Simulation summary

According to optB88-vdW, neutral antisite Cu on the Ir sublattice in Ba2IrCu (space group #160) (28-atom cell) has a D(E) averaged from about 0.4 eV below to about 0.4 eV above EF of 0.603 states/eV per atom. At the mTASK level, Mg2Pd3As2 (space group #12) shows a D(E) averaged from about 0.2 eV below to about 0.2 eV above EF of 0.344 states/eV per atom. At the OFR2 level, a neutral Al vacancy in AlB2As3 (space group P3m1) (54-atom cell, from the pure elements) (remark: doubtful: it includes the strain energy of another functional's geometry) shows an E_f of 0.97 eV. According to WC, Ir2CoGa4 (space group #166) has a D(E) averaged from about 0.4 eV below to about 0.4 eV above EF of 0.563 states/eV per atom. According to r²SCAN, a neutral C self-interstitial in Zr4InSiC2 (space group #187) (32-atom cell) has a D(E) averaged from about 0.4 eV below to about 0.4 eV above EF of 0.328 states/eV per atom. At the HSE06 level, the RuInO4(010) surface (space group #13) (11.4 Å film) (remark: not the ground state; doubtful: two programs disagree under PBEsol) shows a highest spin magnetic moment among all atomic sites of 1.698 μ_B. According to rVV10, a neutral Zr-on-Ti antisite in ZrTiTe4 (space group P2/m) (24-atom cell) has a D(E) averaged from about 0.4 eV below to about 0.4 eV above EF of 0.460 states/eV per atom. According to PBEsol, a neutral Ca-on-Ru antisite in Ca3Ru4Ga4 (space group I-43m) (33-atom cell) has a D(E) averaged from about 0.4 eV below to about 0.4 eV above EF of 0.612 states/eV per atom.